Calculated properties

When Pd2NiGe2Si [P-4m2] (-3.6% biaxial strain in the (001) plane) is calculated with DFT (PBEsol), the near-Fermi-level density of states (DOS, window half-width ≈ 0.2 eV) is 0.275 states/eV per atom, the E(ε) − E(0) is 30.32 meV per atom and the direction-averaged in-plane stress σ_ip (positive for tension) is -9.506 GPa.